crystal & case & functional & remark & result \\
\hline
bare TiN(100) & reaction ZrCl4 → ZrCl3* + Cl* at a full inhibitor layer of butanethiol (bound by BuSH → C4H9S* + ½ H2; 5.6 per nm²), less one molecule per cell,, 1.78 nm² cell, gas at 10 Pa & transition-state theory on optB88-vdW//r²SCAN+rVV10 & not checked against measurements; an unconfirmed saddle; its electronic state is in doubt; the inhibitors move aside, over an unknown barrier; the reference layer relaxed to a lower form; with estimated vibrations & log10(k/s⁻¹) from the adsorbed state at 250 °C -1.3 \\
2×1-reconstructed Si(100) with both atoms of each dimer terminated by one H apiece & reaction SnCl4 → SnCl3* + Cl* (opening one of the surface's Si-Si bonds), 1.18 nm² cell, gas at 10 Pa & transition-state theory on optB88-vdW//r²SCAN+rVV10 & r2SCAN+rVV10 missed its lab check on sticking probabilities; other bonds change too; with estimated vibrations & log10(k/s⁻¹) from the adsorbed state at 250 °C 1.6 \\
amorphous Si3N4 with 4.3 NH2 and 4.3 NH per nm² & reaction [C5H7O2]* + MoOF4 → F* + [C5H7O2]MoOF3 at a full inhibitor layer of acetylacetone (enol) (bound by Hacac + NH2* → C5H7O2* + NH3; 3.4 per nm²), less one molecule per cell,, 1.16 nm² cell, gas at 10 Pa & transition-state theory on optB88-vdW//r²SCAN+rVV10 & not checked against measurements; an unconfirmed saddle; its edge-sharing tetrahedra may be unusually reactive; one patch of a glass that a learned potential made; the slab has a lower form; with estimated vibrations & log10(k/s⁻¹) from the adsorbed state at 400 °C -4.5 \\
amorphous SiO$_{2}$ surface bearing 4.1 OH groups per nm² & reaction O-H* + Ru(tmm)(CO)3 → O-Ru(CO)3(tmm·H)* (Ru(tmm)(CO)3 = tricarbonyl(trimethylenemethane)ruthenium) at a full inhibitor layer of butanoic acid (bound by nPrCOOH + OH* → C4H7O2* + H2O; 3.4 per nm²), 1.45 nm² cell, gas at 10 Pa & transition-state theory on ωB97M-V//r²SCAN+rVV10 & not checked against measurements; an unconfirmed saddle; one patch of a glass that a learned potential made; the slab has a lower form; with estimated vibrations & log10(k/s⁻¹) from the adsorbed state at 250 °C -4.4 \\
amorphous HfO$_{2}$ surface bearing 6.7 OH groups per nm² & reaction C5H13O2Si* + H2O → C5H14O3Si + H* at a full inhibitor layer of trimethoxy(propyl)silane (bound by Si(nPr)(OMe)3 + H* → SiC5H13O2* + CH4O; 2.5 per nm²), 1.19 nm² cell, gas at 10 Pa & transition-state theory on rev-vdW-DF2//r²SCAN+rVV10 & r2SCAN+rVV10 missed its lab check on layers' densities and losses; a higher saddle may lie on the way; one patch of a glass that a learned potential made; with estimated vibrations & log10(k/s⁻¹) from the adsorbed state at 250 °C -0.7 \\
amorphous Al$_{2}$O$_{3}$ surface bearing 7.2 OH groups per nm² & reaction Ru(cymene)(chd) → Ru(cymene)* + chd (Ru(cymene)(chd) = (1,3-cyclohexadiene)(p-cymene)ruthenium), 1.11 nm² cell, gas at 10 Pa & transition-state theory on rev-vdW-DF2//r²SCAN+rVV10 & this method missed its lab check on sticking probabilities; a lower path may exist; crowded by its periodic images; includes a surface proton's move; one patch of a glass that a learned potential made; the products lie above the transition state; the saddle may be that of another motion; the slab has a lower form; with estimated vibrations & log10(k/s⁻¹) from the adsorbed state at 250 °C -2.2 \\
clean Ru(0001) & reaction [C2H5O]* + HfI4 → I* + [C2H5O]HfI3 at a full inhibitor layer of ethanol (bound by EtOH → C2H5O* + ½ H2; 5.7 per nm²), 1.57 nm² cell, gas at 10 Pa & transition-state theory on optB88-vdW//r²SCAN+rVV10 & not checked against measurements; a lower path may exist; from a constrained structure, not a true saddle; the top may be a constrained point on the way into the layer; with estimated vibrations & log10(k/s⁻¹) from the adsorbed state at 250 °C 1.8 \\
clean Mo(110) & reaction MoO2Cl2 → MoO2Cl* + Cl* at a full inhibitor layer of hexafluoroacetylacetone (enol) (bound by Hhfac → C5HO2F6* + ½ H2; 2.6 per nm²), less one molecule per cell,, 1.54 nm² cell, gas at 10 Pa & transition-state theory on optB88-vdW//r²SCAN+rVV10 & not checked against measurements; with estimated vibrations & log10(k/s⁻¹) from the adsorbed state at 400 °C 11.9 \\
clean W(110) & reaction [C5H4N]* + HfCp(NMe2)3 → NMe2* + [C5H4N]Hf(C5H5)(NMe2)2* (HfCp(NMe2)3 = (cyclopentadienyl)tris(dimethylamido)hafnium) at a full inhibitor layer of pyridine (bound by pyridine → C5H4N* + ½ H2; 4.7 per nm²), less one molecule per cell,, 1.48 nm² cell, gas at 10 Pa & transition-state theory on rev-vdW-DF2//r²SCAN+rVV10 & not checked against measurements; a structure isn't fully relaxed; from a constrained structure, not a true saddle; with estimated vibrations & log10(k/s⁻¹) from the adsorbed state at 250 °C -18.6 \\
hydroxylated monoclinic ZrO2(-111), with 4.5 bridging OH per nm² & reaction [C4H10O3P]H* + MoO2Cl2 → [C4H10O3P]MoOCl2(OH)* at a full inhibitor layer of butylphosphonic acid (bound by BuPO3H2 + OH* → PC4H10O3* + H2O; 4.5 per nm²), less one molecule per cell,, 1.33 nm² cell, gas at 10 Pa & transition-state theory on HSE06-D3(BJ)//r²SCAN+rVV10 & not checked against measurements; an unconfirmed saddle; the reference layer relaxed to a lower form; with estimated vibrations & log10(k/s⁻¹) from the adsorbed state at 400 °C 0.3 \\
amorphous WO$_{3}$ surface bearing 4.1 OH groups per square nanometer, a model of the native oxide on W metal & reaction HfCpCl3 → Hf(C5H5)Cl2* + Cl* (HfCpCl3 = trichloro(cyclopentadienyl)hafnium), 1.46 nm² cell, gas at 10 Pa & transition-state theory on rev-vdW-DF2//r²SCAN+rVV10 & this method missed its lab check on sticking probabilities; one patch of a glass that a learned potential made; with estimated vibrations & log10(k/s⁻¹) from the adsorbed state at 250 °C 1.5 \\